{"compound": "C4H5CdN2O4P", "space_group": "P2_1/c", "method": "r2SCAN+rVV10", "electron mass (along c) [m_e]": 2.9, "electron mass (along b) [m_e]": 8.1, "electron mass (normal to the bc plane) [m_e]": 28}
{"compound": "TlSrI3", "space_group": "Cmcm", "method": "r2SCAN+rVV10", "electron mass (along a) [m_e]": 0.40, "electron mass (along c) [m_e]": 0.68, "electron mass (along b) [m_e]": 0.71}
{"compound": "C2H8N2S2Zn2", "space_group": "Pbca", "method": "r2SCAN+rVV10", "electron mass (along a) [m_e]": 0.32, "electron mass (along c) [m_e]": 0.38, "electron mass (along b) [m_e]": 0.95}
{"compound": "USnTe4", "space_group": "Cmc2_1", "method": "r2SCAN+rVV10", "electron mass (along c) [m_e]": 2.3, "electron mass (along a) [m_e]": 5.0, "electron mass (along b) [m_e]": 29}
{"compound": "Rb3KZn2Sn2", "space_group": "Pm", "method": "r²SCAN", "electron mass (at 4° from [10−1]) [m_e]": 0.68, "electron mass (along b) [m_e]": 0.75, "electron mass (at 6° from [101]) [m_e]": 1.5}
{"compound": "C8H14Cl2N10", "space_group": "P-1", "method": "r2SCAN+rVV10", "electron mass (at 10° from c) [m_e]": 1.1, "electron mass (at 9° from the normal to the bc plane) [m_e]": 6.1, "electron mass (at 8° from b) [m_e]": 8.9}
{"compound": "C17H17NO", "space_group": "P2_1", "method": "r2SCAN+rVV10", "electron mass (along b) [m_e]": 3.5, "electron mass (at 4° from a) [m_e]": 7.6, "electron mass (at 4° from the normal to the ab plane) [m_e]": 21}
{"compound": "CsErGeTe3", "space_group": "P2_1/m", "method": "r2SCAN+rVV10", "electron mass (along b) [m_e]": 0.13, "electron mass (at 6° from the normal to the bc plane) [m_e]": 1.8, "electron mass (at 6° from c) [m_e]": 6.0}
{"compound": "GaNb3(PO4)6", "space_group": "R3", "method": "r²SCAN", "electron mass (in the ab plane) [m_e]": 6.6, "electron mass (along c) [m_e]": 6.6}
{"compound": "LiMgInMo3O12", "space_group": "P-1", "method": "r²SCAN", "electron mass (at 5° from a) [m_e]": 2.4, "electron mass (at 11° from the normal to the ab plane) [m_e]": 8.3, "electron mass (normal to the ac plane) [m_e]": 21}
{"compound": "Li2MnGe3O8", "space_group": "R-3m", "method": "r2SCAN+U", "electron mass (in the ab plane) [m_e]": 0.38, "electron mass (along c) [m_e]": 0.49}
{"compound": "K3BeF5", "space_group": "I4/mcm", "method": "r²SCAN", "electron mass (in the ab plane) [m_e]": 0.57, "electron mass (along c) [m_e]": 0.55}
{"compound": "Ba2AmTaO6", "space_group": "R-3", "method": "r²SCAN", "electron mass (in the ab plane) [m_e]": 4.3, "electron mass (along c) [m_e]": 4.9}
{"compound": "(PCl4)(ICl2)", "space_group": "P-421m", "method": "r2SCAN+rVV10", "electron mass (in the ab plane) [m_e]": 2.0, "electron mass (along c) [m_e]": 5.6}
{"compound": "Pb2HgO2Cl2", "space_group": "C2/m", "method": "r2SCAN+rVV10", "electron mass (along b) [m_e]": 0.40, "electron mass (at 3° from [10−1]) [m_e]": 0.46, "electron mass (at 23° from [101]) [m_e]": 1.0}
{"compound": "Sn2SiS4", "space_group": "P2_1/m", "method": "r2SCAN+rVV10", "electron mass (at 4° from [101]) [m_e]": 0.25, "electron mass (along b) [m_e]": 0.37, "electron mass (at 20° from [10−1]) [m_e]": 3.9}
{"compound": "CaCo2(PO4)2", "space_group": "C2/c", "method": "r2SCAN+U", "electron mass (along a) [m_e]": 7.5, "electron mass (along b) [m_e]": 41}
{"compound": "NaFe(SeO3)2", "space_group": "Pnma", "method": "r2SCAN+U", "electron mass (along b) [m_e]": 3.1, "electron mass (along c) [m_e]": 16}
{"compound": "Fr3RbSe2", "space_group": "P-4m2", "method": "r2SCAN+rVV10", "electron mass (in the ab plane) [m_e]": 0.29, "electron mass (along c) [m_e]": 0.30}
{"compound": "C12H12BF2N3O", "space_group": "P-1", "method": "r2SCAN+rVV10", "electron mass (at 3° from [101]) [m_e]": 2.2, "electron mass (at 17° from [10−1]) [m_e]": 8.3, "electron mass (at 3° from the normal to the ac plane) [m_e]": 35}
{"compound": "Pb4SeS3", "space_group": "Cmmm", "method": "r2SCAN+rVV10", "electron mass (along b) [m_e]": 0.18, "electron mass (along a) [m_e]": 0.19, "electron mass (along c) [m_e]": 0.20}
{"compound": "K4TeO5", "space_group": "I4", "method": "r²SCAN", "electron mass (in the ab plane) [m_e]": 0.61, "electron mass (along c) [m_e]": 0.66}
{"compound": "LaEuAl3O7", "space_group": "P2_1", "method": "r²SCAN", "electron mass (at 4° from [101]) [m_e]": 0.50, "electron mass (along b) [m_e]": 0.51, "electron mass (at 27° from [10−1]) [m_e]": 0.54}
{"compound": "beryllium selenide", "space_group": "P4_2/mnm", "method": "r²SCAN", "electron mass (in the ab plane) [m_e]": 0.44, "electron mass (along c) [m_e]": 0.51}